Simulation summary

When Ag2CuSnSe4 [I-42m] is calculated with SevenNet-l3i5 (machine-learned potential), the frequency of the lowest Γ-point optical mode (negative values denote imaginary frequencies) is 31.39 1/cm.
We ran PET-OMAD-S (machine-learned potential) on MgRh2 [P63/mmc] and found that its frequency of the lowest Γ-point optical mode (negative values denote imaginary frequencies) is 44.92 1/cm.
We ran PET-OMat-S (machine-learned potential) on Ti2Nb2CN3 [C2/m] and found that its frequency of the lowest Γ-point optical mode (negative values denote imaginary frequencies) is 137.8 1/cm.
When FeNi5 [Pmmm] is calculated with PET-OMat-S (machine-learned potential), the frequency of the lowest Γ-point optical mode (negative values denote imaginary frequencies) is 100.6 1/cm.
When BiAsS3 [Pnma] is calculated with PET-OMat-S (machine-learned potential), the frequency of the lowest Γ-point optical mode (negative values denote imaginary frequencies) is 13.28 1/cm.
When Sr2Ca2Mg [I4/mmm] is calculated with DFT-PBEsol, the frequency of the lowest Γ-point optical mode (negative values denote imaginary frequencies) is 69.29 1/cm.
We ran DFT-PBEsol on CaPtCuGa2 [I-4m2] and found that its frequency of the lowest Γ-point optical mode (negative values denote imaginary frequencies) is 68.78 1/cm.
We ran MACE-MPA-0+D3(BJ) (machine-learned potential) on WMoSSe3 [Pmc21] and found that its frequency of the lowest Γ-point optical mode (negative values denote imaginary frequencies) is 21.19 1/cm.
When SrLa2SnO6 [P21/c] is calculated with MACE-MPA-0 (machine-learned potential), the frequency of the lowest Γ-point optical mode (negative values denote imaginary frequencies) is -28.23 1/cm.
We ran SevenNet-l3i5+D3(BJ) (machine-learned potential) on MgS2C2O6F6 [R-3] and found that its frequency of the lowest Γ-point optical mode (negative values denote imaginary frequencies) is 46.05 1/cm.
When PdNi3 [C2/m] is calculated with DFT-r2SCAN, the frequency of the lowest Γ-point optical mode (negative values denote imaginary frequencies) is -123.7 1/cm.
We ran DFT-PBEsol on SrCuGa2Al [I-4m2] and found that its frequency of the lowest Γ-point optical mode (negative values denote imaginary frequencies) is 70.01 1/cm.
When Ag2HgGeTe4 [I-42m] is calculated with DFT-PBEsol, the frequency of the lowest Γ-point optical mode (negative values denote imaginary frequencies) is 23.07 1/cm.
When Rb2KAs [P63/mmc] is calculated with SevenNet-0 (machine-learned potential), the frequency of the lowest Γ-point optical mode (negative values denote imaginary frequencies) is 42.26 1/cm.
We ran SevenNet-l3i5 (machine-learned potential) on Sc5FeZn4 [P4/mmm] and found that its frequency of the lowest Γ-point optical mode (negative values denote imaginary frequencies) is 22.59 1/cm.
We ran DFT-PBEsol on BaVAs2O8 [C2/m] and found that its frequency of the lowest Γ-point optical mode (negative values denote imaginary frequencies) is 44.62 1/cm.